{"compound": "triclinic selenium monosulfide", "space_group": "P1", "system": "+2% (001) biaxial strain", "method": "HSE06+D3", "mean atomic volume [Å³ per atom]": 30.1}
{"compound": "triclinic C₁₂H₁₀Cl₂HgN₂O₄", "space_group": "P1̄", "system": "under 2 GPa", "method": "r2SCAN+D3(BJ)", "calculated E_g^dir [eV]": 2.203}
{"compound": "orthorhombic Zn₃CdS₂Se₂", "space_group": "Cmm2", "system": "fixed PbZn₃S₂Se₂ cell", "method": "GGA-PBEsol", "mean distance to the closest neighbouring atom [angstrom]": 2.410, "⟨d⟩ from the Cd site to its 4 NNs [angstrom]": 2.617}
{"compound": "W2Ru3Ni", "space_group": "Cm", "system": "+2.4% biaxial strain in the (100) plane", "method": "r²SCAN", "cell parameter a [angstrom]": 8.861, "unit cell dimension b [angstrom]": 2.787, "c-axis length [angstrom]": 7.738, "density ρ [g cm⁻³]": 14.10, "mean distance to the closest neighbouring atom [angstrom]": 2.602, "shortest Ni–neighbor distance in the first coordination shell [angstrom]": 2.592}
{"compound": "monoclinic HgIn₄Se₃", "space_group": "P2/c", "method": "SG4", "remark": "doubtful: it includes the strain energy of another functional's geometry", "formation enthalpy [eV/atom]": -0.32}
{"compound": "orthorhombic CdCa₂PSb", "space_group": "Cmc2₁", "system": "-0.5% [100] uniaxial strain", "method": "PET-OMat-S+D3(BJ) (machine-learned potential)", "energy difference ΔE with respect to the unstrained lattice [meV/atom]": 0.155, "uniaxial stress (tension positive) [GPa]": -0.369}
{"compound": "monoclinic Se₂S", "space_group": "C2", "method": "BLYP+D3", "mean atomic volume [Å³ per atom]": 27.4}
{"compound": "orthorhombic Ga₄BSbAs₄", "space_group": "Imm2", "method": "PET-OMAD-S (machine-learned potential)", "θ_D^el [K]": 325.3}
{"compound": "triclinic Si₆CSn₄Ge", "space_group": "P1", "system": "-1% (010) biaxial strain", "method": "HSE", "calculated E_gap [eV]": 0.34}
{"compound": "orthorhombic Ga₃AlAsBi₃", "space_group": "Pmm2", "method": "WC", "average DOS within approximately ±0.2 eV of the Fermi level [states/eV per atom]": 0.067}
{"compound": "orthorhombic AgCu₃", "space_group": "Pmm2", "method": "SevenNet-l3i5 (machine-learned potential)", "K_0 [GPa]": 125}
{"compound": "Li4CdN2", "space_group": "C2/m", "system": "-1.2% biaxial strain in the (0001) plane", "method": "MN15-L", "median photon energy hν for optical transitions [eV]": 3.802}
{"compound": "Ba2PdAg3Ga4", "space_group": "P-4m2", "method": "GGA-PBEsol", "elastic modulus C33 [GPa]": 81.33, "elastic modulus C44 [GPa]": 18.25, "Poisson's ratio ν_H in the Hill approximation": 0.372, "longitudinal wave velocity of the polycrystalline aggregate [km s⁻¹]": 3.399, "transverse elastic wave velocity in the polycrystal [km s⁻¹]": 1.533, "θ_D^el [K]": 183.5}
{"compound": "monoclinic Al₂Si₂S₅O", "space_group": "Cm", "method": "r2SCAN+D3(BJ)-ATM", "formation enthalpy [eV/atom]": -1.23}
{"compound": "triclinic C₇H₅Br₂NO₂", "space_group": "P1̄", "method": "r2SCAN+D3(BJ)", "remark": "doubtful", "conduction-band effective mass [m₀]": 5.61}
{"compound": "La2FeCoO6", "space_group": "R-3", "method": "r²SCAN", "mean atomic volume [Å³ per atom]": 11.5}